First-principles data

| crystal | space group | theory | remark | highest magnetic moment on any atom [μ_B] | saturation magnetisation μ_0M_s [T] | magnitude of the spin polarisation of the Fermi-level density of states [%] | energy advantage of parallel spin alignment over the best alternative arrangement [meV per magnetic atom] |
|---|---|---|---|---|---|---|---|
| Mn3 Pb2 | Ibam | r2SCAN | the magnetic order is undecided | 4.08 | 0.00 | 0.0 | -73 |